DFT results

| formula | system | theory | remark | result |
|---|---|---|---|---|
| I substituting for one Rh atom at a depth of 0.2 Å in Al/Rh-terminated RhAl(110) | I does not stay on-site when relaxed | r2SCAN+rVV10 on rescaled rev-vdW-DF2 geometries | the same calculation in rev-vdW-DF2 missed its lab check on pure metals | I-for-Rh substitutional energy with μ(I) = E(HI, gas) − ½E(H2, gas) and μ(Rh) = E(solid Rh) per atom -0.25 eV; segregation energy relative to the equivalent site 4.3 Å below the surface (negative if this site is favored) -7.94 eV |
| single copper atom substituted into the rhodium lattice 1.8 Å beneath the (100) face | - | rev-vdW-DF2 | this method missed its lab check on pure metals | E_sub (Cu replacing Rh, solid Cu and Rh as references) 0.36 eV; segregation energy relative to the equivalent site 3.7 Å below the surface (negative if this site is favored) -0.05 eV |
| Ag_Mo in the first atomic plane of stepped Mo(321) | - | BEEF-vdW on rescaled rev-vdW-DF2 geometries | the same calculation in rev-vdW-DF2 missed its lab check on pure metals | E_sub (Ag replacing Mo, solid Ag and Mo as references) -0.24 eV; segregation energy relative to the equivalent site 4.0 Å below the surface (negative if this site is favored) -2.22 eV |
| Ru substituting for one Ti atom at a depth of 1.0 Å in Si-terminated C54 TiSi2(111) | indexed with a < b < c | RPBE on rescaled rev-vdW-DF2 geometries | the same calculation in rev-vdW-DF2 missed its lab check on pure metals; the clean surface is partly reconstructed | E_sub (Ru replacing Ti, solid Ru and Ti as references) -0.18 eV; segregation energy relative to the equivalent site 4.7 Å below the surface (negative if this site is favored) -0.78 eV |
| S-substituted TaSi2(10-12) (Si-terminated, one Si → S, site depth 4.2 Å) | - | rev-vdW-DF2 | this method missed its lab check on pure metals | energy to replace one silicon atom with sulfur, using gaseous H2S minus H2 as the source and solid silicon as the sink 0.50 eV |
| substitutional Cu on the Ru site in amorphous Ru50Zr50 | site average | PBEsol on r2SCAN geometries | not checked against measurements; a learned potential made the glass | substitutional defect formation energy (bulk Cu and bulk Ru reservoirs) 0.20 eV |
| single Sc-for-Co substitution 0.7 Å under the terminating Si plane of CoSi2(111) | Sc does not stay on-site when relaxed | BEEF-vdW on rescaled rev-vdW-DF2 geometries | the same calculation in rev-vdW-DF2 missed its lab check on pure metals; the thin clean slab is slightly more stable with its upper planes slid; metastable, as a structure with a displaced host atom lies lower | Sc_Co defect formation energy (μ_Sc from solid Sc, μ_Co from ferromagnetic bulk Co) 0.53 eV |
| CuAl2(001) (θ phase, Al termination) with C on one top-plane Al site | C does not stay on-site when relaxed | rev-vdW-DF2 | this method missed its lab check on pure metals | C-on-Al formation energy E_form (chemical potentials: gas-phase CH4 − 2 H2 for C, elemental solid for Al) 2.92 eV; segregation energy relative to the equivalent site 4.7 Å below the surface (negative if this site is favored) -0.58 eV |
| substitutional Ge at the Ni site 0.5 Å below the Ni/Si-terminated NiSi(111) surface | b < a < c setting | r2SCAN+rVV10 on rescaled rev-vdW-DF2 geometries | the same calculation in rev-vdW-DF2 missed its lab check on pure metals; a host atom moved far off its site | Ge_Ni defect formation energy (μ_Ge from solid Ge, μ_Ni from ferromagnetic bulk Ni) 0.88 eV; segregation energy relative to the equivalent site 4.0 Å below the surface (negative if this site is favored) -2.24 eV |
| substitutional S at the Co site 0.9 Å below the Co/Si-terminated CoSi(100) surface | S does not stay on-site when relaxed | BEEF-vdW on rescaled rev-vdW-DF2 geometries | the same calculation in rev-vdW-DF2 missed its lab check on pure metals; the clean slab may be magnetic; metastable, as the impurity lies lower away from the site | substitution energy E_sub with μ_S = E(H2S) − E(H2) in the gas phase and μ_Co from FM bulk Co 0.36 eV |
| P_Si in MoSi2(112) (tetragonal phase, Si termination, depth 2.5 Å) | - | rev-vdW-DF2 | this method missed its lab check on pure metals | reaction energy of P-for-Si substitution by PH3 gas, with 3/2 H2(g) and solid Si as by-products -0.34 eV; segregation energy relative to the equivalent site 4.4 Å below the surface (negative if this site is favored) -0.02 eV |
| F substituting for one Ru atom at a depth of 4.2 Å in Al/Ru-terminated RuAl(110) | F does not stay on-site when relaxed | RPBE on rescaled rev-vdW-DF2 geometries | the same calculation in rev-vdW-DF2 missed its lab check on pure metals | F-for-Ru substitutional energy with μ(F) = E(HF, gas) − ½E(H2, gas) and μ(Ru) = E(solid Ru) per atom 2.76 eV |
| single germanium atom substituted into the tantalum lattice 2.2 Å beneath the (110) face | - | r2SCAN+rVV10 on rescaled rev-vdW-DF2 geometries | the same calculation in rev-vdW-DF2 missed its lab check on pure metals | E_sub (Ge replacing Ta, solid Ge and Ta as references) -0.14 eV; segregation energy relative to the equivalent site 4.6 Å below the surface (negative if this site is favored) 0.36 eV |
| substitutional Rh on the Ta site in amorphous Ta50C25N25 | site average | RPBE on r2SCAN geometries | not checked against measurements; a learned potential made the glass | substitutional defect formation energy (bulk Rh and bulk Ta reservoirs) 0.98 eV |
| Ti substituting for one Co atom at a depth of 0.2 Å in Al/Co-terminated CoAl(110) | - | BEEF-vdW on rescaled rev-vdW-DF2 geometries | the same calculation in rev-vdW-DF2 missed its lab check on pure metals | Ti_Co defect formation energy (μ_Ti from solid Ti, μ_Co from ferromagnetic bulk Co) 0.59 eV; segregation energy relative to the equivalent site 4.1 Å below the surface (negative if this site is favored) -1.05 eV |
| single aluminum atom substituted into the copper lattice 3.6 Å beneath the (100) face | - | rev-vdW-DF2 | this method missed its lab check on pure metals | E_sub (Al replacing Cu, solid Al and Cu as references) -0.71 eV; segregation energy relative to the equivalent site 5.4 Å below the surface (negative if this site is favored) 0.00 eV |